r²SCAN gives N on Sb's site in AlSb (F-43m) (neutral) a distance from N to Al (the 4 nearest Al) of 2.04 Å and a stretching force constant between N and Al (the 4 nearest Al) of 2.8 eV/Å².